When Pd3Au13 (Amm2) is calculated with HSE06, the DOS near EF (about ±0.4 eV) is 0.223 states/eV per atom. When a (10-10) slab of ordered Sn0.5Ge0.5 (P63mc) (slab thickness 3.7 Å, H-passivated) is calculated with PBEsol, the ionisation energy is 4.8 eV. We ran r²SCAN+D3(BJ)+SOC on the (11-20) surface of Cs2KI3 (P-3m1) (10.5 Å film) and found that its surface energy per unit area is 0.2 J/m2. When antimony-site aluminum (site 2 of 2) in hexagonal GST-147 (1 out of 16) is calculated with LDA (remark: doubtful: it includes the strain energy of another functional's geometry), the energy of substitution is -0.5 eV. When Fe substituting for Ge in Ba2GeSe4 (P21/m) (1 in 4) is calculated with r2SCAN, the total spin magnetic moment of the cell is 4 Bohr magnetons and the largest single-site spin moment (m_max) is 3.323 Bohr magnetons. When Rb2LiAs (Cmcm) is calculated with OFR2, the calculated energy gap is 0.9 eV. When a (100) slab of SrCa2Ga2 (I4/mmm) (film thickness 7.3 Å) is calculated with r2SCAN, the work function φ is 2.9 eV. We ran r2SCAN on Y2FeGa6 (Fm-3m) and found that its formation enthalpy is -0.5 eV/atom. When Pb substituting for Ga in Mn2Fe4Ga2C (P4/mmm) (25% Pb) is calculated with r2SCAN, the lattice parameter a is 4.036 Å, the length of lattice vector c is 6.968 Å, the average distance from the dopant site to its 12 nearest neighbors is 2.807 Å and the relative change in volume per atom is 4.635 %. When Hg4Zn6SeSTe8 (Cm) is calculated with r2SCAN, the volume is 30 A^3/atom. We ran LDA on a (10-10) slab of ZrAuIn (P-62m) (film thickness 6.2 Å) and found that its work function φ is 3.8 eV. When tungsten-site vanadium in WCo5 (P-62m) (1 out of 6) is calculated with r2SCAN (remark: doubtful), the DOS near EF (about ±0.4 eV) is 0.965 states/eV per atom, the spin polarization P close to the Fermi level is -37.29 %, the total spin magnetic moment of the cell is 38.15 Bohr magnetons and the largest single-site spin moment (m_max) is 1.636 Bohr magnetons. We ran HSE06 on a (11-20) slab of SrNiCuSi (P-6m2) (film thickness 10.1 Å) and found that its work function φ is 3.2 eV. We ran vdW-DF3-opt2 on a (100)-cut slab of W2RuNi (~8 Å thick ({110} of the parent tetragonal lattice), outermost Ni replaced by Rh) and found that its DOS near EF (about ±0.2 eV) is 0.982 states/eV per atom. We ran r2SCAN on Mg2CuPt11Ga2 (Cm) (dopants far apart) and found that its DOS near EF (about ±0.4 eV) is 0.618 states/eV per atom and its pair binding energy (negative = bound) is -0.267 eV. We ran PBEsol on a (100) slab of Na5H4F (C2/m) (film thickness 9.7 Å) and found that its calculated energy gap is 1.8 eV. When a (100) slab of orthorhombic perovskite NaOsO3 (film thickness 10.7 Å) is calculated with vdW-DF-cx, the DOS near EF (about ±0.4 eV) is 0.421 states/eV per atom. When a (010) slab of Hf2Nb2CN2 (Imm2) (film thickness 11.1 Å) is calculated with r2SCAN, the surface energy per unit area is 1.8 J/m2. When nickel-site copper (next to 8 Al and 6 Ni) in RuNi3Al4 (P4/mmm) (1 out of 12) is calculated with r2SCAN, the energy of substitution is 0.8 eV. We ran LDA on zinc-blende ZnS (F-43m) and found that its calculated widest gap in the density of states around EF is 1.832 eV and its calculated energy gap between occupied and unoccupied states is 1.832 eV. Experimentally, it has a band gap of 3.7 eV (sphalerite, 0 K). When Mg2Cd3S3Te2 (R3m) is calculated with SevenNet-l3i5 (machine-learned potential) (remark: without LO-TO splitting), the top zone-centre optical mode is 324 cm⁻¹. We ran HSE06 on a neutral Sb-on-As antisite (site 5 of 5) in Al6As5Sb (Pm) (24-atom cell) and found that its calculated widest gap in the density of states around EF is 1.443 eV and its calculated energy gap between occupied and unoccupied states is 1.443 eV. When a (101) slab of CaFe2Si2 (I4/mmm) (film thickness 10.8 Å) is calculated with LDA, the DOS near EF (about ±0.2 eV) is 0.828 states/eV per atom, the spin polarization P close to the Fermi level is -24.03 % and the largest single-site spin moment (m_max) is 1.776 Bohr magnetons. When the (010) surface of Ga2AsSb (Pmn21) (16.7 Å film) is calculated with HISS, the electron affinity χ is 4.1 eV. We ran r2SCAN on antimony-site silicon (site 1 of 3) in In2Ga3AlSb6 (P-4m2) (1 out of 12) and found that its energy of substitution is 1.2 eV. When rhodium on a lattice site in bismuth-I (1 out of 32) is calculated with HSE06, the energy of substitution is 0.6 eV. When a (110) slab of YAuCuIn (F-43m) (film thickness 7.1 Å) is calculated with r²SCAN+SOC, the work function φ is 3.8 eV. We ran HSE06 on a (110) slab of La8PtAu2 (C2/m) (film thickness 10.0 Å) (remark: doubtful: it includes the strain energy of another functional's geometry) and found that its surface energy per unit area is 0.8 J/m2. We ran MACE-MPA-0 (machine-learned potential) on a neutral titanium vacancy defect in Ba3ScTi2O9 (P-3m1) (30-atom simulation cell, with respect to the elemental phases) and found that its E_f is 14.5 eV. We ran PBEsol on a neutral Co vacancy (10-fold site) in CaCo6Sb4 (P-6m2) (33-atom cell) and found that its DOS near EF (about ±0.4 eV) is 0.834 states/eV per atom, its spin polarization P close to the Fermi level is -3.33 %, its total spin magnetic moment of the cell is 1.472 Bohr magnetons and its largest single-site spin moment (m_max) is 0.280 Bohr magnetons. When a (100) slab of YMnNiGe2 (I-4m2) (film thickness 6.0 Å) is calculated with HSE06, the work function φ is 4.0 eV. We ran PBEsol on the (100) surface of AlZrTaO6 (P42nm) (4.7 Å film) and found that its surface energy per unit area is 1.2 J/m2.